According to HSE06, the (112̄0) facet of Ca₂LaBiO₆ (space group R3̄) (6.0-Å-thick slab) has an ionization energy of 6.6 eV.
At the PBEsol+SOC level, MoFe₄ (space group I4/mmm) shows a density of states within about 0.2 eV of the Fermi level of 0.720 states/eV per atom, a largest spin moment on one atom of 2.459 μB and a largest orbital moment on one atom, in size of 0.055 μB.
At the vdW-DF-cx level, the (112̄0) facet of SrCoGe₂ (space group R3̄m) (6.0-Å-thick slab) (remark: doubtful: it includes the strain energy of another functional's geometry) shows a surface energy of 1.2 J/m2.
At the r2SCAN+rVV10 level, the (101̄0) facet of La₃Rh₂AgIn₃ (space group P6̄2m) (19.6-Å-thick slab) shows a surface energy of 1.2 J/m2.
At the PBEsol level, the (1 1 1) facet of Ca₆Mg₂O (space group Fm3̄m) (5.8-Å-thick slab) shows a work function of 3.3 eV.
At the MS-PBEl level, a (001)-oriented slab of Ta₃Mo₄ (approximately 11 Å thick, {100} in cubic notation, with tungsten replacing the outermost molybdenum) shows a work function of 4.1 eV.
At the r2SCAN level, a Pt_{Zn}[0] center in Pt₃Pd₃Zn (space group P6₃/m) (28 atoms per supercell) shows a mean outward shift of the defect site's first shell of neighbours of 0.018 Å and a largest shift of a host atom of 0.043 Å.
According to LDA, the (10-11) surface of Au (space group Fm-3m) (12.1 Å film) has a density of states within about 0.2 eV of the Fermi level of 0.303 states/eV per atom.
According to HSE06, the (1 0 0) facet of ScGeO (space group P4/nmm) (9.2-Å-thick slab) (remark: doubtful: it includes the strain energy of another functional's geometry) has a surface energy of 1.0 J/m2.
At the PBEsol level, Ti₃GaN (space group R3̄m) shows a volume of 13 Å³/atom.
According to PBEsol, a V_{C}[0] center (site 5 of 7) in TiHf₅NbC₇ (space group Cm) (42-atom cell, chemical potentials of the pure elements) has a formation energy of 1.1 eV.
According to PBEsol, the (100) surface of CeRh2Sn2 (space group P4/nmm) (6.6 Å film) has a calculated band gap of 0.0 eV.
According to HSE06, Mg₃Pd₂Ag₃ (space group P6̄2m) has a density of states within about 0.4 eV of the Fermi level of 0.282 states/eV per atom.
According to r2SCAN, Sc₅TeSe₅ (space group P1̄) has a lattice constant a of 5.549 Å, a lattice constant b of 6.730 Å and a lattice constant c of 7.804 Å.
According to r2SCAN, an As_{Sn} center in antiperovskite Ca₃SnO (1 out of 8) has a lattice constant a of 4.799 Å, a mean distance from the doped site to its 12 nearest neighbours of 3.391 Å and a change in volume per atom of -1.182 %.
At the vdW-DF3-opt2 level, the (0 1 0) facet of HCdOF (space group Pmn2₁) (11.0-Å-thick slab) (remark: doubtful: it includes the strain energy of another functional's geometry) shows a surface energy of 0.5 J/m2.
At the HISS+SOC level, Cs₂HgClBr₃ (space group Immm) shows a calculated smallest direct gap of 3.646 eV.
According to r2SCAN+D3(BJ), a V_{Rb}[0] center in Rb₂Zn₂OS₂ (space group C2/m) (28-atom cell, chemical potentials of the pure elements) has a formation energy of 3.9 eV.
According to r2SCAN, the (0 1 0) facet of Ca₂PtP (space group Amm2) (6.4-Å-thick slab) has a density of states within about 0.2 eV of the Fermi level of 0.578 states/eV per atom.
According to r2SCAN, a W_{Zr} center (site 2 of 2) in Zr₃CrSe₆ (space group R3̄) (1 out of 9) has a lattice constant a of 6.458 Å, a lattice constant c of 19.08 Å, a mean distance from the doped site to its 6 nearest neighbours of 2.644 Å and a change in volume per atom of -1.424 %.
According to r2SCAN, the (0 0 1) facet of VGe₂O₆ (space group C2/c) (7.8-Å-thick slab) has a net magnetic moment of 0.1 μB/atom.
At the HSE06 level, the (0 1 0) facet of MgCd₂STe₂ (space group Imm2) (13.2-Å-thick slab) shows a calculated band gap of 2.3 eV.
According to r2SCAN, N substituting for O in Y5Ge3O (space group P63/mcm) (1 in 4) has a density of states within about 0.4 eV of the Fermi level of 0.328 states/eV per atom.
At the MACE-MPA-0 (machine-learned potential) level, Ba₃La₄O₉ (space group R3) shows an elastic constant C44 of 21.29 GPa, a Poisson's ratio (Hill average) of 0.342, a longitudinal speed of sound in a polycrystal of 4.663 km/s, a transverse speed of sound in a polycrystal of 2.284 km/s and an elastic Debye temperature of 280.8 K.